ωB97M-V//r²SCAN+rVV10 run on amorphous HfO2 surface with an F coverage of 6.7 nm⁻², reaction HfCl3* + F* + HCl(g) → HfCl4* + HF(g) at a top Hf atom (originally bonded to 5 F and 1 O), surface unit cell of 1.19 nm² (remark: not checked against measurements; a state may be metastable; one patch of a glass that a learned potential made; the surface is metastable, as it has a lower form) finished: reaction energy of the ligand uptake step = 0.23 eV
PBEsol run on P21/c monoclinic phase of HfO2 with Gd dopants on 3.12% of cation sites and Ta co-dopants on 3.12%, no applied stress, one SQS realization with cell contents Hf30GdTaO64 (remark: not checked against measurements) finished: direction-averaged optical permittivity = 4.98
HSE06 on r²SCAN geometries run on InGaZnO4 in the amorphous state, O atom (bonded to 1 In, 1 Ga and 2 Zn; 2.88 Å from the defect) at an O vacancy holding one H (charge +1; as H on metal; the missing O was bonded to 1 In, 2 Ga and 1 Zn; nearest metals Ga at 1.9 Å, Zn at 2.1 Å, In at 2.3 Å, Ga at 2.5 Å and Ga at 2.9 Å) (remark: such values missed their lab check; a learned potential made the glass) finished: nuclear quadrupole coupling constant C_Q of ¹⁷O = 2.85 MHz
r²SCAN+rVV10 run on wurtzite AlN with Ca on 16.7% of the cation sites and Zr on 16.7% of the cation sites, (0001) film at +1% biaxial strain, one quasi-random Al32Ca8Zr8N48 cell, single domain (remark: not checked against measurements) finished: e33 = 2.01 C/m², e31 = -0.65 C/m², e15 = -0.26 C/m², clamped-film piezoelectric coefficient e31,f = -1.77 C/m²
PBE0-D3(BJ) run on gas-phase reaction SbEt2 → SbEt + Et finished: BDE at 298 K = 205.0 kJ mol⁻¹, reaction entropy at a temperature of 298 K and a pressure of 1 bar = 184 J/(mol K)
r²SCAN+rVV10 run on amorphous Si2N2O with surface concentrations [NH2] = 1.7 nm⁻², [OH] = 3.4 nm⁻² and [NH] = 3.4 nm⁻², etch step (*O)SiF3 + HF(g) → *OH + SiF4(g) (HF breaking the last Si-O back bond; once the site has reacted with 2 HF; the site also has a dative bond to *NH2), at the Si that starts bonded to F at 1.64, F at 1.64, F at 1.67, N at 1.75 and O at 1.77 Å, whose 1.77 Å bond breaks, 1.18 nm² cell (remark: its edge-sharing tetrahedra may be unusually reactive; one patch of a glass that a learned potential made; one site of one small amorphous model; other bonds change too; the reference surface relaxed to a lower form; the surface is metastable, as it has a lower form) finished: zero-point correction ΔE_ZPE to the energy of reaction from isolated reactants to isolated products = 0.02 eV
CCSD(T)//ωB97X-D3(BJ) run on dissociation of PtBr2(CO) into PtBr(CO) and Br in the gas phase (remark: not checked against measurements; includes a large, rough spin-orbit shift) finished: ΔE_diss(0 K) = 2.19 eV
rev-vdW-DF2 run on overlayer of CO on the N-terminated (10-11) surface of ε-TaN, 1.12 nm² surface supercell (remark: not checked against measurements) finished: average adsorption energy per adsorbate at a coverage of 14.3 nm⁻² (negative if bound) = -0.90 eV